Task: estimate the r2SCAN+rVV10 result for WMo2Te2Se4 (P3m1, trigonal).
Answer: Vzz(W) -19.5 ×10²¹ V/m² and quadrupole asymmetry parameter for tungsten 0.00

Q: What does r2SCAN+U give for Ruddlesden–Popper Sr3V2O7?
A: The mean Sr Bader volume is 15.9 Å3, the mean V Bader volume is 6.7 Å3 and the mean O Bader volume is 12.9 Å3.